HfBa$_{2}$S$_{4}$ (space group I4/mmm, tetragonal), biaxially strained by +0.75% in the (100) plane / GGA-PBE (remark: doubtful) / smallest first-neighbour distance of barium 3.114 Å